First-principles data

At the DFT (LDA) level, the point defect Ge_As in rock-salt InAs (Fm-3m) (1 in every 16 substituted) shows a DOS near EF (about ±0.4 eV) of 0.527 states/eV per atom.
According to DFT-r2SCAN, HfZr3Sb2As2 (P3m1) has an a-axis lattice constant of 3.928 Å and a c-axis lattice parameter of 13.30 Å.
At the DFT-PBEsol level, Fr2MgF4 (I4/mmm) shows a Debye temperature ΘD from the average sound velocity of 189.9 K.
At the TPSS level, AgAl3AsPTe2 (I212121) (remark: doubtful: it includes the strain energy of another functional's geometry) shows a formation energy referenced to the P-4m2 phases of AgAl3As2Te2 and AgAl3P2Te2 of 0.676 meV per atom.